Na2Ca3AgAs3 (Amm2, orthorhombic)
functional: r2SCAN
r2SCAN electronic dielectric constant: 8.85

CsBrF4 (Immm)
functional: r2SCAN
r2SCAN electronic dielectric constant: 2.53

ordered In0.25Al0.75BO3 (R32, rhombohedral)
functional: r2SCAN
r2SCAN electronic dielectric constant: 3.18

ordered Ga2Ge0.5Si0.5Te (I-4, tetragonal)
functional: r2SCAN
r2SCAN electronic dielectric constant: 12.95

SnIBr (Imma)
functional: r2SCAN
r2SCAN electronic dielectric constant: 8.78

K3Cu3P2 (R-3m, rhombohedral)
functional: r2SCAN
r2SCAN electronic dielectric constant: 6.94

3R β-copper(I) thiocyanate (R3m, rhombohedral)
functional: r2SCAN
r2SCAN electronic dielectric constant: 4.60

LiLuMgN2 (P3m1, trigonal)
functional: r2SCAN
r2SCAN electronic dielectric constant: 5.90